First-principles data

- α-cristobalite SiO2(101) with 4.9 single silanols per nm², gain peak (mostly the antisymmetric C-H stretch of CH3 bonded to Al) in the infrared difference spectrum (after less before, reacting groups only, field normal to the surface, 20 cm-1 line width) of the step O-SiMe3* + Al2Me6 → O-Al2Me5* + SiMe4 (earlier: SiMe3(NMe2) binds at O-H and loses NMe2 as HNMe2), 1.6 nm² cell: r2SCAN+rVV10 (remark: not checked against measurements; the product may have lower forms) IR intensity gained per cell (single-line equivalent at equal height) 27 km/mol